{"formula": "freestanding (111)-oriented monoclinic Hf0.5Zr0.5O2 (P21/c) thin film with a thickness of 5 cation layers", "case": "ordering: alternating Hf/Zr planes, in-plane lattice: relaxed, areas: as cut, adsorbates: none", "xc": "r2SCAN+rVV10", "remark": "the same calculation in HSE06 missed its lab check; the k-mesh can miss a band edge", "mean bulk-based ionization potential (IP) of the top and bottom surfaces [eV]": 7.25}
{"formula": "vacuum-separated HfO2 (001) slab containing 6 cation planes and constructed from the non-centrosymmetric orthorhombic structure (space group Pca2_1)", "case": "P along c, 1 F⁻ adsorbed on the P+ surface and 1 F substituting for O on the P− surface per 26 Å²", "xc": "HSE06 on r2SCAN+rVV10 geometries", "remark": "this method missed its lab check; the k-mesh can miss a band edge", "bulk-based ionization potential (IP) of the positive polar face [eV]": 7.54, "depth of the bulk valence band maximum below the vacuum level of the negative polar face [eV]": 8.47}
{"formula": "a free-standing (-201) film of 6 cation layers cut from β (C2/m) Ga2O3", "case": "indexed on a 12.2 × 3.0 × 5.8 Å cell, 2×1 cell, with 1 × (O replaced by 2 F) on each face per 45 Å² cell", "xc": "one-shot HSE06 on r2SCAN+rVV10 orbitals and geometries", "remark": "this method missed its lab check; the k-mesh can miss a band edge", "mean bulk-based ionization potential (IP) of the top and bottom surfaces [eV]": 10.41}
{"formula": "self-supporting (100)-cut sheet of tetragonal anatase (I41/amd) TiO2 made up of 8 layers of cations", "case": "-2% equibiaxial strain, adsorbate-free", "xc": "one-shot HSE06 on r2SCAN+rVV10 orbitals and geometries", "remark": "this method missed its lab check; the k-mesh can miss a band edge", "mean bulk-based ionization potential (IP) of the top and bottom surfaces [eV]": 8.07}